r2SCAN+rVV10 run on bare Ag(111) surface, Al atom (in C2H6Al; bonded to 2 C, and to 3 Ag of the surface) of the adsorbed product of the step AlMe3 → AlMe2* + Me*, adsorbed at a surface density of 0.87 × 10¹⁴ per cm² (remark: the product may have lower forms) finished: internuclear distance of the aluminum-carbon bond = 1.97 Å, bond length between adsorbate Al and surface Ag = 2.75 Å, vertical distance above the highest heavy atom of the adsorbate-free surface = 2.2 Å